First-principles data

TiMnTlS3 (space group Cmcm, #63) was studied in HSE06, where its computed direct band gap equals 1.36 eV.

TaNa2PN4 (space group I-4, #82) was studied in r2SCAN, where its cell volume per atom equals 13.5 Å³/atom.